Computed values

a-Ti₃₀W₄₅N₂₅, amorphized by a melt-quench cycle
functional: DFT-PBEsol
remark: its elements have begun to separate, so it may depend on the cell's size; a learned potential made the glass
typical distance from each N atom to its closest N neighbor: 2.74 Å
typical N-to-nearest-Ti distance: 2.01 Å
typical N-to-nearest-W distance: 2.06 Å
typical distance from each Ti atom to its closest Ti neighbor: 2.76 Å
typical Ti-to-nearest-W distance: 2.73 Å
typical distance from each W atom to its closest W neighbor: 2.59 Å

a-Ru₇₂W₁₈N₁₀, amorphized by a melt-quench cycle
functional: DFT-PBEsol
remark: a learned potential made the glass
typical distance from each N atom to its closest N neighbor: 3.26 Å
typical N-to-nearest-W distance: 2.02 Å
typical N-to-nearest-Ru distance: 2.00 Å
typical distance from each W atom to its closest W neighbor: 2.98 Å
typical W-to-nearest-Ru distance: 2.54 Å
typical distance from each Ru atom to its closest Ru neighbor: 2.53 Å

amorphous Ir54Ta36N10, melt-quenched
functional: DFT-PBEsol
remark: a learned potential made the glass
typical distance from each N atom to its closest N neighbor: 2.81 Å
typical N-to-nearest-Ta distance: 2.03 Å
typical N-to-nearest-Ir distance: 2.22 Å
typical distance from each Ta atom to its closest Ta neighbor: 3.04 Å
typical Ta-to-nearest-Ir distance: 2.58 Å
typical distance from each Ir atom to its closest Ir neighbor: 2.62 Å

amorphous Ta54Al36N10, melt-quenched
functional: DFT-PBEsol
remark: a learned potential made the glass
typical distance from each N atom to its closest N neighbor: 3.23 Å
typical N-to-nearest-Al distance: 2.98 Å
typical N-to-nearest-Ta distance: 2.08 Å
typical distance from each Al atom to its closest Al neighbor: 2.59 Å
typical Al-to-nearest-Ta distance: 2.68 Å
typical distance from each Ta atom to its closest Ta neighbor: 2.77 Å

a-Ir₃₆Ta₅₄N₁₀, amorphized by a melt-quench cycle
functional: DFT-PBEsol
remark: not fully relaxed; a learned potential made the glass
typical distance from each N atom to its closest N neighbor: 2.92 Å
typical N-to-nearest-Ir distance: 3.23 Å
typical N-to-nearest-Ta distance: 2.07 Å
typical distance from each Ir atom to its closest Ir neighbor: 2.69 Å
typical Ir-to-nearest-Ta distance: 2.57 Å
typical distance from each Ta atom to its closest Ta neighbor: 2.83 Å